Computed values

r²SCAN+rVV10 predicts that BCl2Hf2 (space group P-3m1) has a net magnetization of 0.0 μ_B/atom. GGA-PBE predicts that CrO6Sr2Ta (space group I4/m) has a net magnetization of 0.0 μ_B/atom. GGA-PBE predicts that Gd6Mg2Zn (space group Immm) has a theoretical VBM–CBM gap of 0.0 eV. HSEsol predicts that AgSbSe4Sn2 (space group R-3m) has a net magnetization of 0.0 μ_B/atom. r2SCAN meta-GGA predicts that Be2RuSi (space group Fm-3m) has a heat of formation of 0.0 eV per atom. HSE06 hybrid DFT predicts that Cs2HgSnPo4 (space group C222) has a theoretical smallest direct gap of 0.30 eV. r²SCAN+U predicts that Cl2FFe (space group Fddd) has a volume per atom of 22 Å³/atom. r²SCAN+rVV10 predicts that Li2MgSe4Si (space group Pna2_1) has a volume per atom of 23 Å³/atom.